compound	symmetry	system	theory	remark	result
Au-Pb-Bi compound Au4PbBi	F-43m	neutral Pb vacancy defect (VPb), 24-atom simulation cell	GGA-PBE	-	mean outward relaxation of the nearest neighbours around the defect -0.063 Å; maximum host-atom displacement 0.198 Å
Rh2CoNiTiAl3	Amm2	-	PET-OMat-S (machine-learned potential)	-	enthalpy of formation -0.78 eV/atom
ZrS2 (zirconium(IV) sulfide)	P2_1/c	(010) surface plane, 12.7-Å-thick slab	MACE-MPA-0 (machine-learned potential)	-	surface energy γ 0.82 J m-2
Al2In4P2As3Sb	P1	-	r2SCAN meta-GGA	-	enthalpy of formation -0.42 eV/atom
Al3P2As	P3m1	neutral Cu interstitial, 24-atom cell	HSE06 hybrid DFT	doubtful	calculated width of the largest electronic gap close to EF 1.691 eV; net spin magnetization integrated over the cell 0.500 μ_B; largest on-site spin moment 0.014 μ_B
Ga2SeS	P6_3mc	neutral antisite Se on the Ga sublattice (SeGa) (next to 1 Ga and 3 Se), biaxial ε∥ = -1.5% on (0001), 32 atoms/cell	PBE+D3(BJ)	doubtful	net spin magnetization integrated over the cell 0.105 μ_B; largest on-site spin moment 0.016 μ_B
MoSeS (molybdenum sulfide selenide)	C2/m	Te incorporated on the S sublattice (TeS) (site 2 of 2), substituted fraction x = 1/8	r²SCAN+rVV10	doubtful: it includes the strain energy of another functional's geometry	substitution energy E_sub 1.32 eV
Bi2O3 (bismuth trioxide)	R-3c	(0001) surface plane, 4.6-Å-thick slab	PBE+D3(BJ)	-	electron affinity (EA) 2.62 eV